Simulation summary

## WMo3Se5Te3 (#156)
rev-vdW-DF2 results
lattice constant a: 3.389 Å
lattice constant c: 26.82 Å